Simulation summary

## K3Ag3As2 (R-3m, rhombohedral), V_As, in the growth that favours it most
r²SCAN+rVV10 with HSE06 band edges results
formation energy E_f of the defect with charge +2 for a Fermi level at the top of the valence band: 1.09 eV
formation energy E_f of the defect with charge +1 for a Fermi level at the top of the valence band: 0.50 eV
formation energy E_f of the defect with charge 0 for a Fermi level at the top of the valence band: 1.98 eV
formation energy E_f of the defect with charge -1 for a Fermi level at the top of the valence band: 3.90 eV
formation energy E_f of the defect with charge -2 for a Fermi level at the top of the valence band: 6.07 eV

## BiInS3 (P21/m), In vacancy, in the growth that favours it most
r²SCAN+rVV10 with HSE06 band edges results
remark: further charges may be stable
formation energy E_f of the defect with charge +3 for a Fermi level at the top of the valence band: 0.12 eV
formation energy E_f of the defect with charge +1 for a Fermi level at the top of the valence band: 0.84 eV
formation energy E_f of the defect with charge -1 for a Fermi level at the top of the valence band: 2.90 eV
formation energy E_f of the defect with charge -3 for a Fermi level at the top of the valence band: 4.45 eV